Computed values

crystal & space group & case & method & Bader charge of the Si atom in charge state +4 [e] & Bader charge of the Si atom in charge state +2 [e] \\
\hline
BiSbTe3 & P2/m & Si_i, atomically ordered alloy & r²SCAN+rVV10 & 0.92 & 0.45 \\